DFT results

According to PBEsol, the SrZnSn2 (110) surface (No. 11) (9.8 Å slab) (remark: doubtful: the cells may differ in a second way, such as a distortion that only some of them made, so their differences needn't come from the stated change) has a surface energy of 0.60 J/m².
According to HSE06, Cu2Sn3 (No. 167) (remark: doubtful: it includes the strain energy of another functional's geometry) has a formation energy per atom of 0.10 eV per atom.